Computed values

formula; space group; functional; result
cubic Fe4Co8Ga3Si; Pm-3m; DFT-r2SCAN; "mass per unit volume 8.58 g/cm³; formation energy with respect to competing phases -3 meV/atom; cohesive energy of the solid 4.66 eV per atom; DOS at E_F 0.22 per eV per atom"
rhombohedral Co4GaGe3; R3; DFT-PBEsol; "mass per unit volume 9.11 g/cm³; formation energy with respect to competing phases 7 meV/atom; DOS at E_F 0.75 per eV per atom"
Co2Ni; I4/mmm; DFT-r2SCAN; "mass per unit volume 9.13 g/cm³; formation energy with respect to competing phases 30 meV/atom; cohesive energy of the solid 4.69 eV per atom; DOS at E_F 0.78 per eV per atom"
orthorhombic Ba6Cd2In; Fmmm; DFT (LDA); "mass per unit volume 5.19 g/cm³; formation energy with respect to competing phases 3 meV/atom; DOS at E_F 0.88 per eV per atom"